an isolated pair of neutral Ne and Ge atoms, lowest electronic state found, head-on collision, by centre-of-mass energy | scalar-relativistic LDA (remark: not checked against measurements) | distance of closest approach (at 1 eV): 1.817 Å | distance of closest approach (at 3 eV): 1.584 Å | distance of closest approach (at 10 eV): 1.320 Å | distance of closest approach (at 30 eV): 1.092 Å | distance of closest approach (at 100 eV): 0.858 Å | distance of closest approach (at 300 eV): 0.642 Å
two-atom system of uncharged Hf and Ir in free space, lowest electronic state found, head-on collision, by centre-of-mass energy | scalar-relativistic Hartree-Fock (remark: not checked against measurements) | distance of closest approach (at 300 eV): 0.983 Å | distance of closest approach (at 1000 eV): 0.759 Å | distance of closest approach (at 3000 eV): 0.578 Å
two-atom system of uncharged Mg and Cu in free space, lowest electronic state found, head-on collision, by centre-of-mass energy | scalar-relativistic LDA (remark: not checked against measurements) | distance of closest approach (at 1 eV): 1.729 Å | distance of closest approach (at 3 eV): 1.591 Å | distance of closest approach (at 10 eV): 1.355 Å | distance of closest approach (at 30 eV): 1.114 Å | distance of closest approach (at 100 eV): 0.870 Å | distance of closest approach (at 300 eV): 0.653 Å
two-atom system of uncharged Mg and Tc in free space, lowest electronic state found, head-on collision, by centre-of-mass energy | scalar-relativistic ωB97M-V (remark: not checked against measurements) | distance of closest approach (at 1 eV): 2.086 Å | distance of closest approach (at 3 eV): 1.831 Å | distance of closest approach (at 10 eV): 1.542 Å | distance of closest approach (at 30 eV): 1.270 Å | distance of closest approach (at 100 eV): 0.987 Å | distance of closest approach (at 300 eV): 0.728 Å
an isolated pair of neutral Sc and Sb atoms, lowest electronic state found, head-on collision, by centre-of-mass energy | scalar-relativistic LDA (remark: not checked against measurements) | distance of closest approach (at 1000 eV): 0.605 Å | distance of closest approach (at 3000 eV): 0.417 Å
an isolated pair of neutral Al and Re atoms, lowest electronic state found, head-on collision, by centre-of-mass energy | scalar-relativistic PBE0 (remark: not checked against measurements; lacks spin-orbit coupling, which matters here) | distance of closest approach (at 1 eV): 1.857 Å | distance of closest approach (at 3 eV): 1.747 Å | distance of closest approach (at 10 eV): 1.547 Å | distance of closest approach (at 30 eV): 1.307 Å | distance of closest approach (at 100 eV): 1.029 Å
two-atom system of uncharged Ir and Pt in free space, lowest electronic state found, head-on collision, by centre-of-mass energy | scalar-relativistic ωB97M-V (remark: not checked against measurements) | distance of closest approach (at 1000 eV): 0.779 Å | distance of closest approach (at 3000 eV): 0.589 Å
two-atom system of uncharged B and Y in free space, lowest electronic state found, head-on collision, by centre-of-mass energy | scalar-relativistic PBE0 (remark: not checked against measurements) | distance of closest approach (at 1 eV): 1.593 Å | distance of closest approach (at 3 eV): 1.474 Å | distance of closest approach (at 10 eV): 1.262 Å | distance of closest approach (at 30 eV): 1.043 Å | distance of closest approach (at 100 eV): 0.802 Å | distance of closest approach (at 300 eV): 0.575 Å
two-atom system of uncharged Al and Ba in free space, lowest electronic state found, head-on collision, by centre-of-mass energy | scalar-relativistic CCSD(T) (remark: not checked against measurements) | distance of closest approach (at 1000 eV): 0.555 Å
two-atom system of uncharged Ba and Pb in free space, lowest electronic state found, head-on collision, by centre-of-mass energy | scalar-relativistic r2SCAN (remark: not checked against measurements) | distance of closest approach (at 300 eV): 1.061 Å | distance of closest approach (at 1000 eV): 0.794 Å | distance of closest approach (at 3000 eV): 0.582 Å
two-atom system of uncharged Cd and Bi in free space, lowest electronic state found, head-on collision, by centre-of-mass energy | scalar-relativistic Hartree-Fock (remark: not checked against measurements) | distance of closest approach (at 300 eV): 1.039 Å | distance of closest approach (at 1000 eV): 0.775 Å | distance of closest approach (at 3000 eV): 0.568 Å
an isolated pair of neutral Mn and Lu atoms, lowest electronic state found, head-on collision, by centre-of-mass energy | scalar-relativistic MP2 (remark: not checked against measurements; far from CCSD(T), as second order isn't enough) | distance of closest approach (at 10 eV): 1.403 Å | distance of closest approach (at 30 eV): 1.237 Å